{"formula": "hexagonal tantalum diboride (TaB₂)", "sg": "#191", "case": "substitutional Ru on the Ta site", "xc": "r2SCAN", "q_Bader(Ru) [e]": 0.00, "Ru magnetic moment [μB]": 0, "defect relaxation volume [Å³]": 1.7, "d_min(Ru-B) [Å]": 2.15}
{"formula": "otherwise H-covered Ge(001) with a (2×1) reconstruction", "case": "reaction SiH2Br2(g) → SiH2Br* + Br* (dissociative adsorption) at the two atoms of one dimer (bare Ge and bare Ge), 2.56 nm² surface cell", "xc": "transition-state theory on HSE06-D3(BJ)//r2SCAN+rVV10", "remark": "r2SCAN+rVV10 missed its lab check on barriers; a barrierless path may exist", "base-10 logarithm of the per-site rate (s⁻¹, per free site) of barrier crossing from the gas at 1 Torr and 300 °C": 3.8, "base-10 logarithm of the per-site rate (s⁻¹, per free site) of barrier crossing from the gas at 1 Torr and 400 °C": 3.3, "base-10 logarithm of the per-site rate (s⁻¹, per free site) of barrier crossing from the gas at 1 Torr and 500 °C": 3.0, "log10 of the rate constant in s⁻¹ from the adsorbed state at 300 °C": 10.4, "log10 of the rate constant in s⁻¹ from the adsorbed state at 400 °C": 10.6, "log10 of the rate constant in s⁻¹ from the adsorbed state at 500 °C": 10.8}
{"formula": "α-cristobalite SiO2(101) with 4.9 single silanols per nm²", "case": "band of the bend of CH bonded to two C and Hf (the 2nd highest in wavenumber of 6 such; 2 modes per cell) at the reacting site before the step O-Hf(C5H5)2Cl* + H2O → O-Hf(C5H5)2(OH)* + HCl (earlier: HfCp2Cl2 binds at O-H and loses Cl as HCl), 1.6 nm² cell", "xc": "rev-vdW-DF2", "remark": "not checked against measurements", "IR intensity per cell with the field normal to the surface [km/mol]": 0.1}
{"formula": "Se-substituted AlAs (F-43m, As-site dopant fraction 6.25%, dopant concentration 1.4×10²¹ cm⁻³)", "case": "without spin-orbit coupling, periodic arrangement of neutral dopant atoms, undoped bulk r2SCAN cell dimensions", "xc": "TASK on r2SCAN geometries", "remark": "the same calculation in HSE06 missed its lab check", "calculated energy gap change due to doping, between the band edges of host character [eV]": -0.017}
{"formula": "molybdenum (Mo)", "sg": "#229", "case": "ordered substitutional alloy with Re occupying 1/16 of the Mo sites, neutral Mo₁₅Re supercell, space group Pm-3m, uniaxial tension along [100], transverse stresses relaxed", "xc": "r2SCAN", "strain perpendicular to both the pulling direction and [010] at 1% axial extension [%]": -0.3, "strain perpendicular to both the pulling direction and [010] at 2.5% axial extension [%]": -0.6, "strain perpendicular to both the pulling direction and [010] at 5% axial extension [%]": -1.2, "strain perpendicular to both the pulling direction and [010] at 7.5% axial extension [%]": -1.8, "strain perpendicular to both the pulling direction and [010] at 10% axial extension [%]": -2.5, "strain perpendicular to both the pulling direction and [010] at 12.5% axial extension [%]": -3.3}
{"formula": "cubic beryllium selenide (BeSe)", "sg": "#216", "case": "(100) surface plane, Be termination, Se site 1.16 Å deeper than the outermost atom, 18.1 Å slab with Se-terminated back face, cleaved at a 1.29 Å interplanar gap, geometry optimized with 1×1 periodicity", "xc": "r2SCAN", "remark": "may depend on the slab's thickness", "outward displacement from the ideal bulk position [Å]": 0.01, "in-plane shift Δr∥ from the bulk lattice site [Å]": 0.00, "partial charge from Bader analysis [e]": -1.78, "d_min(Se-Be) [Å]": 2.165, "local magnetic moment [μB]": 0.04}
{"formula": "amorphous In-Ga-Zn oxide (In:Ga:Zn = 1:4:1)", "case": "Zn atom (bonded to 4 O; 2.70 Å from the defect) at interstitial H (charge -1; as a hydroxyl; nearest metals Zn at 2.7 Å, In at 2.7 Å, In at 3.1 Å, Zn at 3.2 Å and Ga at 3.3 Å)", "xc": "HSE06 on r2SCAN geometries", "remark": "such values missed their lab check; a learned potential made the glass; metals trap two of the electrons, and in HSE06 such forms are almost never as stable as charge +1", "electric quadrupole interaction constant C_Q(⁶⁷Zn) [MHz]": -22.4}
{"formula": "Rh(acac)3 adsorbed on Rh(211) precovered with 11.2 B per nm²", "case": "1.78 nm² cell, acac: acetylacetonate", "xc": "optB88-vdW//rev-vdW-DF2", "remark": "the same calculation in rev-vdW-DF2 missed its lab check on clean surfaces; the surface itself rearranges", "E_ads (negative if bound) [eV]": -2.72}
{"formula": "a single In adatom on bare InP(110)", "case": "unreacted with the surface", "xc": "r2SCAN+rVV10", "remark": "this method missed its lab check", "binding energy relative to the free atom (positive = bound) [eV]": 2.12}
{"formula": "Al(CH₃)₂Cl···CH₃C(O)OH reactant complex on the gas-phase protonolysis pathway to Al(CH₃C(O)O)(CH₃)₂ + HCl", "case": "singlet spin state", "xc": "PBE0-D3(BJ)//ωB97X-D3(BJ)", "remark": "not checked against measurements", "298 K enthalpy referenced to the isolated reactants [kJ mol⁻¹]": -124.3}
{"formula": "gaseous InMe2(Me-amd)", "case": "name: (N,N'-dimethylacetamidinato)dimethylindium", "xc": "binary-encounter-Bethe (BEB) theory on G0W0 levels//ωB97X-D3(BJ)", "remark": "not checked against measurements", "electron-impact total ionization cross section (TICS) at 8 eV [Å²]": 0.0296, "electron-impact total ionization cross section (TICS) at 10 eV [Å²]": 0.661, "electron-impact total ionization cross section (TICS) at 12 eV [Å²]": 1.80, "electron-impact total ionization cross section (TICS) at 15 eV [Å²]": 4.52, "electron-impact total ionization cross section (TICS) at 20 eV [Å²]": 10.4, "electron-impact total ionization cross section (TICS) at 30 eV [Å²]": 18.9}
{"formula": "reaction Ti(CH₃CH(CH₃)O)4(g) + Si₂H₆(g) → Ti(CH₃CH(CH₃)O)3(SiH₃)(g) + SiH₃OCH(CH₃)₂(g)", "xc": "ωB97M-V//ωB97X-D3(BJ)", "Eckart tunneling coefficient of the highest-lying transition state at 100 °C": 1, "Eckart tunneling coefficient of the highest-lying transition state at 200 °C": 1, "Eckart tunneling coefficient of the highest-lying transition state at 300 °C": 1, "Eckart tunneling coefficient of the highest-lying transition state at 400 °C": 1}
{"formula": "hydroxylated monoclinic HfO2(-111), with 2.3 terminal OH and 2.3 bridging OH per nm²", "case": "O atom (in COS; bonded to C, and to Hf of the surface; accepting an H bond from O) of reacted COS (turned into CHO2S (with OH from the slab, on Hf)), coverage 0.76 per nm²", "xc": "r2SCAN on r2SCAN+rVV10 geometries", "remark": "other products may be lower", "Bader atomic charge q(O) in the electronic ground state [e]": -1.26, "QTAIM charge of O in the presence of the core hole, including the hole's charge [e]": -0.74, "screening electrons gained by the adsorbate with the core hole (Bader count, which overstates charge transfer)": 0.32}
{"formula": "isolated slab of 6 cation layers cleaved from bulk rutile TiO₂ (P42/mnm) along the (100) plane", "case": "2×2 surface cell, 54 Å², top and bottom faces each with 1 substitutions of 2 Cl for one O", "xc": "LDA on r2SCAN+rVV10 geometries", "remark": "not checked against measurements", "specific surface energy (mean of both faces, relative to the crystal and free HCl and H2O at 0 K) [J/m2]": 0.79, "total-energy change per oxygen atom of the bare film replaced by 2 Cl, with uptake of HCl and release of H₂O (exothermic if negative) [eV]": -0.948, "absolute vacuum-level difference between the two surfaces [eV]": 0.02}
{"formula": "Ge–Si bond cleavage in Ge(SiH₃)₂(OH)-SiH₃ (a cluster model of SiGe) by NH₂O⁻ in aqueous solution", "case": "3 additional explicit water molecules, 1 M etchant, associative mechanism", "xc": "ωB97M-V/C-PCM//B3LYP-D4", "remark": "this method missed its lab check; no saddle was found, so a constrained structure stands in for it", "Gibbs energy at 25 °C of the second transition state, where the germanium–silicon bond breaks, referenced to infinitely separated reactants [kJ mol⁻¹]": 75.6}
{"formula": "tetragonal dititanium nitride (Ti₂N)", "sg": "#136", "case": "vacancy-mediated migration of Sb, replacing titanium, with a titanium-site vacancy as its partner", "xc": "RPBE on r2SCAN geometries", "remark": "not checked against measurements; activation energies built on it missed their lab check", "activation energy for migration in three dimensions [eV]": 2.57, "highest saddle-point energy for solute jumps, relative to the most stable solute–vacancy pair [eV]": 2.02}
{"formula": "reaction 2 Al(CH3CH(CH2)CH3)3(g) + 1/2 [RhCl(PF3)2]2(g) → RhAl(s) + Al(CH3CH(CH2)CH3)2Cl(g) + 4 CH3C(CH2)CH3(g) + 2 PF3(g) + 2 H2(g)", "xc": "ωB97M(2) with measured sublimation enthalpies and rev-vdW-DF2's formation energy of the solid", "remark": "the same calculation in ωB97M-V missed its lab check", "enthalpy of reaction at 298 K [eV]": 0.56}
{"formula": "orthorhombic hafnium disilicide (HfSi₂)", "sg": "#63", "case": "free-standing (010) slab, 1.7 nm thick,, slab of 11 atomic planes cleaved to leave Si 2.10 Å above the underlying Hf plane on each face, conduction along [001] at 300 K", "xc": "PBEsol + non-self-consistent spin-orbit coupling on rescaled r2SCAN geometries", "remark": "not checked against measurements", "ballistic electrical conductance per unit transverse length [G₀/nm]": 11.1, "area-normalized ballistic conductance [×10¹⁵ S/m²]": 0.509, "ballistic conductance per area normalized to the bulk value": 1.22, "relative conductivity σ/σ_bulk (constant-τ approximation, same τ for both)": 1.07}
{"formula": "Pca2_1 Hf₀.₅Zr₀.₅O₂ (010) slab in vacuum (6 cation layers)", "case": "polar axis c, Hf and Zr in alternate planes, 2×1 cell, bare, doped with 2 La for Hf and 1 O vacancy per 53 Å² cell, dopants in the second cation layer", "xc": "r2SCAN+rVV10", "remark": "not checked against measurements; includes a move of the O vacancy to the surface", "reaction energy for La doping that consumes hexagonal La₂O₃ and yields monoclinic HfO₂ [eV per La]": 0.040, "doping-induced shift of the dopant-side vacuum level relative to the far-side vacuum level [eV]": -0.72}
{"formula": "β-Si3N4(0001) with 6.0 NH2 and 6.0 NH per nm², after adsorbing 1.3 HF per nm²", "case": "1.50 nm² cell", "xc": "RPBE//r2SCAN+rVV10", "ΔV_vac relative to the unmodified surface, referenced to the bulk-like potential in the slab interior [eV]": 0.08}
{"formula": "ZnInGaO4", "sg": "R3m", "case": "Gd on In's site, ordered model, neutral, 1e20 defects/cm³", "xc": "HSE06 (partly with r2SCAN force constants) + T-matrix and Boltzmann transport", "remark": "the same calculation in r2SCAN missed its lab check; the real, disordered material conducts heat much less well", "mean phonon scattering rate at 0.5 THz due solely to defect-induced IFC changes [ns⁻¹]": 0.0020, "mean phonon scattering rate at 1 THz due solely to defect-induced IFC changes [ns⁻¹]": 0.030, "mean phonon scattering rate at 1.5 THz due solely to defect-induced IFC changes [ns⁻¹]": 0.15, "mean phonon scattering rate at 2 THz due solely to defect-induced IFC changes [ns⁻¹]": 0.79, "mean phonon scattering rate at 3 THz due solely to defect-induced IFC changes [ns⁻¹]": 18, "mean phonon scattering rate at 4 THz due solely to defect-induced IFC changes [ns⁻¹]": 18}
{"formula": "CuBr(110)", "case": "reaction CuCl* → Cu vacancy + CuCl(g) at a top Cu atom (originally bonded to 3 Br), 1.78 nm² cell", "xc": "RPBE//r2SCAN+rVV10", "remark": "not checked against measurements; the whole slab distorted, so it may not be the real surface", "desorption energy (E_des) of the etch product [eV]": 1.58}
{"formula": "amorphous oxide of In and Ga in the atomic ratio 1:2", "case": "O atom (neighbours Ga at 1.83 Å (which has 4 O), Ga at 1.86 Å (4 O), Ga at 1.94 Å (3 O); 3.0 Å from the defect) at an O vacancy (charge 0; the missing O was bonded to 1 In and 2 Ga; nearest metals Ga at 1.6 Å, Ga at 1.7 Å, In at 2.2 Å, In at 3.3 Å and Ga at 3.5 Å), broadened by 1 eV, energy scale aligned to the experimental peak of ZnO", "xc": "LAK with a full core hole on r2SCAN geometries", "remark": "not checked against measurements; a learned potential made the glass", "maximum cross-section σ_max of the 1st of 3 O K-edge absorption peaks [Mb]": 1.23, "oxygen K-edge photoabsorption cross section at peak 2 of 3 [Mb]": 0.77, "σ_abs at the 3rd of 3 O K-edge peaks [Mb]": 0.41}
{"formula": "Ru(CO)₄* → Ru(CO)₃* + CO* on Al-terminated RuAl(100) with 14.9 preadsorbed Al atoms/nm²", "case": "surface cell area 1.07 nm²", "xc": "RPBE//rev-vdW-DF2", "remark": "the layer is metastable; the clean surface's value is doubtful; the top lies below the separated reactants or products", "transition-state destabilisation relative to the clean surface, both energies referenced to the gas (positive = less stable) [eV]": 0.49}
{"formula": "amorphous oxide of In and Zn in the atomic ratio 2:1", "case": "O atom (bonded to 3 In and 2 Zn at 2.11 to 2.39 Å), non-defective cell, melt-quench realization 4", "xc": "r2SCAN with semicore states", "remark": "such values missed their lab check; a learned potential made the glass", "C_Q(¹⁷O) [MHz]": 1.86}
{"formula": "cubic titanium mononitride (TiN)", "sg": "#225", "case": "vacancy-mediated migration of Ir, replacing nitrogen, with a nitrogen-site vacancy as its partner", "xc": "r2SCAN", "net Bader charge of the Ir atom in the transition state [e]": -1.35, "local magnetic moment on Ir in the transition state [μB]": 0, "relaxation volume at the saddle point [Å³]": 21.4, "shortest Ir–N separation in the transition-state geometry [Å]": 2.12, "shortest Ir–Ti separation in the transition-state geometry [Å]": 2.26}
{"formula": "bare AlN (101̄0) substrate", "case": "surface Al atom (bonded to 3 N, and to Cl of the adsorbate; level with the adsorbate-free surface's top heavy atom) beside intact adsorbed SiHCl3, adsorbed at a surface density of 1.08 × 10¹⁴ per cm²", "xc": "r2SCAN ΔSCF on r2SCAN+rVV10 geometries", "remark": "its lab check passed, but had no case like this; partly dissociated, with a bond stretched by over 18%; its calibration, in a metal, may not carry over; at best metastable, as a reacted form is lower", "binding energy Eb of the aluminum 2p3/2 level with respect to the vacuum level of the surface without adsorbates (calibrated to one measured line) [eV]": 78.03}
{"formula": "homogeneous gas reaction in which Zr(CH₃)F₃ and Al(CH₃)₃ swap ligands to yield Zr(CH₃)₂F₂ and Al(CH₃)₂F", "xc": "PW6B95-D3(BJ)//ωB97X-D3(BJ)", "remark": "not checked against measurements", "enthalpy of reaction at 298 K [kJ mol⁻¹]": 25.1}
{"formula": "4H-SiC", "sg": "P63mc", "case": "B on C's site next to Mg on Si's site, on the hexagonal site of Si and the quasi-cubic site of C, net spin 1 μB at charge 0 and 0 μB at charge -1", "xc": "HISS", "remark": "one charge is never the lowest (negative U); such values missed their lab check", "reorganization energy in charge state 0, from the optimized geometry of charge state -1 [eV]": 0.41, "Huang–Rhys factor S for relaxation in charge state 0 from the geometry of charge state -1": 6.1, "effective vibrational energy ħΩ of the charge 0 state along the 0/-1 configuration coordinate [meV]": 60, "reorganization energy in charge state -1, from the optimized geometry of charge state 0 [eV]": 0.48, "Huang–Rhys factor S for relaxation in charge state -1 from the geometry of charge state 0": 6.7, "effective vibrational energy ħΩ of the charge -1 state along the 0/-1 configuration coordinate [meV]": 65}
{"formula": "polar Pca2₁ phase of Hf₀.₅Zr₀.₅O₂ with 3.12 cat.% Mg and compensating vacancies on 1.56% of O sites", "case": "(001)-oriented film at +3% biaxial strain, single Zr₁₆Hf₁₅MgO₆₃ special quasirandom structure, lowest unconstrained polarization-switching path found for 32 formula units", "xc": "HSE06 on r2SCAN+rVV10 geometries", "remark": "not checked against measurements; the path passes a structure below both polar states; its saddle is one of uniform reversal", "polarisation switching barrier [meV per formula unit]": 3.8}
{"formula": "cleavage of the Si–Si bond in the Si cluster model Si(SiH₃)(OH)₂-SiH₃ by aqueous F⁻", "case": "6 additional explicit water molecules, 1 M etchant, associative mechanism", "xc": "ωB97M-V/SMD//B3LYP-D4", "remark": "this method missed its lab check", "ΔG(separated reactants → product complex) at 25 °C [kJ mol⁻¹]": -100.5}
{"formula": "splitting of the Si–O linkage of Si(NH₂)(OH)₂-OSiH₃ (a molecular model of silicon oxynitride) by HF acting with the H₃O⁺ cation in aqueous media", "case": "with 3 extra water molecules treated explicitly, 1 mol L⁻¹ preassembled etchant, via an associative pathway", "xc": "ωB97M-V/SMD//B3LYP-D4", "remark": "this method missed its lab check", "ΔG(separated reactants → product complex) at 25 °C [kJ mol⁻¹]": -37.4}